compound & symmetry & system & method & remark & substitution energy [eV] \\
\hline
TiRuSi & Pnma & Hf atom occupying a Ti lattice site, 1 in 8 & DFT-PBEsol & - & -0.18 \\
HfTi$_4$NbN$_6$ & P3m1 & Mn atom occupying a Ti lattice site (site 1 of 4), 1 in 16 & DFT-r2SCAN & doubtful: the cells may differ in a second way, such as a distortion that only some of them made, so their differences needn't come from the stated change & 2.67 \\